First-principles data

CH₃F_ads → CH₃_ads + F_ads on aluminum-terminated Al₃Ta(110)
functional: r2SCAN+rVV10//rev-vdW-DF2
remark: not checked against measurements
ΔrE for separately adsorbed species: -2.22 eV

h-BN (P63/mmc), W on B's site
functional: HSE06 hybrid DFT
max. stable charge state q: 2 e

ZrO₂:Ca (3.12 cat%) in the monoclinic P21/c phase with compensating V_O on 1.56% of sites, epitaxially strained to the (001) plane of the polar phase at +2% biaxial strain, in its own lowest-energy orientation, single Zr₃₁CaO₆₃ SQS
functional: r2SCAN+rVV10
remark: not checked against measurements
ΔE relative to the polar Pca2_1 film: -59.0 meV per formula unit

low-density a-InGaZnO₄ model with ρ = 4.75 g·cm⁻³, O atom (neighbours Zn at 1.82 Å (which has 3 O), In at 2.10 Å (5 O), In at 2.23 Å (5 O); 3.91 Å from the defect) at an O vacancy (charge 0; the missing O was bonded to 3 In and 1 Ga; nearest metals In at 2.0 Å, Ga at 2.0 Å, In at 2.2 Å, In at 2.5 Å and Zn at 3.5 Å)
functional: r2SCAN meta-GGA
remark: such values missed their lab check; a learned potential made the glass
NQCC C_Q for ¹⁷O: 4.08 MHz
electric-field-gradient (EFG) asymmetry η: 0.62

monoclinic gallium(III) oxide, defect pair of H in an interstitial position and a Ga vacancy, charge -2, at a 4-fold site of Ga, 4-fold site of Ga and a 4-fold site of Ga, C1 symmetry
functional: HSE06 at r2SCAN's lattice
hydrogen–oxygen bond distance in the defect center: 0.968 Å
d(H···O) from the defect H to the closest acceptor it faces: 2.09 Å

reaction 22/5 Al3Sc(s) + ScCp2Cl(g) → 33/10 Al4C3(s) + 0.03333 Sc2C3(s) + 1/3 ScCl3(s) + 5 ScH2(s)
functional: rev-vdW-DF2
remark: this method missed its lab check, putting depositions too far uphill
electronic energy of reaction: -6.60 eV
reaction Gibbs energy at 200 °C with all gaseous species at partial pressures of 1 bar: -5.93 eV
reaction Gibbs energy at 300 °C with all gaseous species at partial pressures of 1 bar: -5.55 eV
reaction Gibbs energy at 400 °C with all gaseous species at partial pressures of 1 bar: -5.18 eV

beta-silicon nitride, Ge replacing N, charge +2, spin 1/2, on the N site with 3 Si at a mean 1.73 Å, about C1 symmetry, nucleus: Ge with 1 N at 2.07 Å and 3 Si at 2.23 to 2.35 Å, part of the defect and with the most spin
functional: HSE06 hybrid DFT
remark: this charge is never the stable one
germanium-73 quadrupole coupling constant (QCC): 169 MHz
EFG asymmetry (Vxx − Vyy)/Vzz: 0.63
Voronoi atomic spin population ρ: 0.334 electrons
p-projected spin magnetization within the atom's PAW sphere: 0.253 electrons
d-projected spin magnetization within the atom's PAW sphere: 0.007 electrons

disordered RuO₂ layer on Ru(0001), with 3.8 OH per nm² (a model of ruthenium's native oxide), reaction O-H* + Hf(NMe2)4 → O-Hf(NMe2)3* + HNMe2 (Hf(NMe2)4 = tetrakis(dimethylamido)hafnium), A = 1.57 nm², P = 10 Pa
functional: transition-state theory on r2SCAN+rVV10
remark: this method missed its lab check on sticking probabilities; one patch of a glass that a learned potential made
log10 kr (reverse reaction, kr in s⁻¹) at 250 °C: 10.3
base-10 logarithm of the reactive sticking coefficient, 250 °C: 0.0

near-interface As dangling bond back-bonded to one Al, one Ga and one In in Al₂O₃/As-terminated In₀.₅Ga₀.₅As(001), 1.1 Å into the In0.5Ga0.5As from interface 1, the upper As-terminated (001) face of In0.5Ga0.5As against Al2O3, total charge 0, reaction: among the atoms of As• + H2O, a step that breaks O-H and forms As-H
functional: RPBE
remark: one path at one site in one model; may include a change elsewhere in the stack; not checked against measurements
EIS relative to neutral DB + H₂O(g): 0.30 eV

platinum (Pt) (Fm3̄m), freestanding NW (wire axis ∥ [111], D = 0.44 nm), 7 atoms in one repeat length
functional: DFT (PBEsol)
proportion of bulk bonds up to 3.32 Å long missing from the unrelaxed as-cut structure: 57 %
share of atoms with fewer nearest neighbours than in the bulk (ideal cut): 100 %

Σ3 [11̄0] (778̄)/(1̄1̄4) asymmetrical tilt grain boundary in bcc tantalum
functional: PBEsol + Landauer transport
remark: the same calculation in r2SCAN missed its lab check
AR: 0.436 fΩ m²
average reflection probability R for electrons incident from the (778̄) grain: 43.2 %
average reflection probability R for electrons incident from the (1̄1̄4) grain: 44.3 %
area-normalized Landauer conductance: 1.003 ×10¹⁵ S/m²

Pca2_1 Hf₀.₅Zr₀.₅O₂ (011) slab in vacuum (8 cation layers), polar axis: c, ordering: alternate Hf and Zr planes, adsorbates per 37 Å²: 2 OH⁻ on positive face, 2 H⁺ on negative face
functional: LDA on r2SCAN+rVV10 geometries
remark: not checked against measurements; includes the effect of the field from its faces' net charge; rough, as the bare film leaves this phase
energy of reaction of the pristine film with H₂O, per charge pair formed on its faces (negative if exothermic): -1.290 eV

reaction cyclo[CCCHCHCH]* → CHCHCCCH* on Co/Si-terminated CoSi(100) precovered with 16.2 Si per nm², A = 1.17 nm²
functional: RPBE//rev-vdW-DF2
remark: not checked against measurements; the surface itself rearranges; the layer rearranges into a lower form than its reference; an adsorbed state may be short-lived; the layer is metastable
ΔrE for separately adsorbed species: 1.23 eV

substitutional I at the Si site 3.8 Å below the Co/Si-terminated CoSi₂(110) surface
functional: BEEF-vdW on rescaled rev-vdW-DF2 geometries
remark: the same calculation in rev-vdW-DF2 missed its lab check on pure metals
I-for-Si substitutional energy with μ(I) = E(HI, gas) − ½E(H₂, gas) and μ(Si) = E(solid Si) per atom: 3.67 eV

pristine TiN(100), inhibitor layer of pyridine (bound by pyridine → C5H4N* + ½ H2), supercell area of 1.78 nm²
functional: optB88-vdW//r2SCAN+rVV10
remark: r2SCAN+rVV10 missed its lab check on layers' densities and losses; its electronic state is in doubt
reaction energy per molecule for raising the grafting density from 3.4 to 3.9 nm⁻²: -0.92 eV
reaction energy per molecule for raising the grafting density from 3.9 to 4.5 nm⁻²: -0.57 eV
reaction energy per molecule for raising the grafting density from 4.5 to 5 nm⁻²: -0.26 eV

C (Fd-3m), Ba on C's site, neutral, 1e20 defects/cm³, 300 K, relaxation-time approximation
functional: r2SCAN + T-matrix and Boltzmann transport
remark: this method missed its lab check
frequency below which phonons contribute 50% of κL: 12 THz
MFP below which phonons contribute 50% of the lattice thermal conductivity: 110 nm

a-In–Ga–Zn–O with cation ratio In:Ga:Zn = 2:1:1, O atom (bonded to 2 In, 1 Ga and 1 Zn; 3.06 Å from the defect) at interstitial H (charge -1; as H on metal; nearest metals Zn at 1.5 Å, Ga at 2.1 Å, In at 2.6 Å, In at 3.2 Å and Ga at 3.5 Å)
functional: r2SCAN meta-GGA
remark: such values missed their lab check; a learned potential made the glass; usually not the lowest form at this charge
NQCC C_Q for ¹⁷O: -2.41 MHz
electric-field-gradient (EFG) asymmetry η: 0.40

adsorbed HF on alpha-cristobalite SiO₂(101), 4.9 single SiOH/nm², associative (non-dissociative) adsorption at 0.61 nm⁻²
functional: HSE06-D3//r2SCAN+rVV10
remark: the same calculation in r2SCAN+rVV10 missed its lab check
adsorption energy E_ads (negative = exothermic): -0.67 eV

the aqueous oxidation of the Ge-H bond of GeH(GeH3)2-H (a cluster model of germanium) by HO2⁻, no further explicit waters, etchant at 1 mol/L, one-step oxidation
functional: B3LYP-D4/C-PCM
remark: this method missed its lab check; B3LYP-D4 and ωB97M-V disagree, so the saddle may be misplaced; with so few waters the separated reactants lie too high, so the etchant seems too reactive; ωB97M-V's barriers for Ge and SiGe are far above those from measured etch rates
free-energy increase ΔG at 25 °C between the two states identified by ωB97M-V as setting the barrier: 79.5 kJ/mol

amorphous WO3 with 4.1 OH per nm² (a model of tungsten's native oxide), reaction [C4H10O3P]* + Ru(tmm)(CO)3 → [C4H10O3P]Ru(tmm)(CO)2* + CO (Ru(tmm)(CO)3 = tricarbonyl(trimethylenemethane)ruthenium) at a full inhibitor layer of butylphosphonic acid (bound by BuPO3H2 + OH* → PC4H10O3* + H2O; 1.4 per nm²), 1.46 nm² cell
functional: rev-vdW-DF2//r2SCAN+rVV10
remark: not checked against measurements; from a constrained structure, not a true saddle; its electronic state is in doubt; may be too low, as electrons probably enter the slab's coarsely sampled conduction band; one patch of a glass that a learned potential made
transition-state level, with the zero of energy at the separated reactants: 1.45 eV
activation barrier from the adsorbed state: 2.08 eV

gas-phase TiFCl₃ fragmenting into TiFCl₂ and atomic chlorine
functional: r2SCAN-D4//ωB97X-D3(BJ)
remark: not checked against measurements
dissociation energy at 0 K: 4.21 eV

clean (111) facet of Cu, iodoethane adsorbed, supercell area of 0.88 nm²
functional: optB88-vdW//r2SCAN+rVV10
remark: not checked against measurements
molecular adsorption energy, E(surface + molecule) − E(surface) − E(molecule): -0.70 eV

the aqueous equilibrium [Cu(H2O)4]⁺ + CH5N ⇌ [Cu(CH5N)(H2O)3]⁺ + H2O, ligand, in any protonation state: methylamine
functional: ωB97M-V/SMD//B3LYP-D4 with no outer waters
remark: this method missed its lab check; the method's mean absolute error on like measurements is 8.1 log units
log10 K_assoc at T = 25 °C: 6.0
standard Gibbs free energy of reaction at 25 °C: -34.0 kJ/mol

electron-induced heterolytic cleavage of gas-phase Ge(OH) into the Ge cation and the OH anion
functional: ωB97M-V//ωB97X-D3(BJ)
remark: not checked against measurements
thermochemical threshold at 0 K: 10.16 eV